With r2SCAN, we obtain for YRhIn in P-62m a ΔEf of -0.83 eV atom⁻¹.
Calculations on O6 Sb1 Sc1 Sr2 in No. 14 with evGW0 from r2SCAN yield an Eg^dir (evGW₀) of 6.88 eV.